Crystal & Symmetry & System & Functional & Remark & M_tot per cell [μB] & Maximum local spin moment [μB] \\
\hline
VWMoMn & F-43m & neutral Mo vacancy, 32-atom cell & LDA & doubtful & 0.000 & 0.001 \\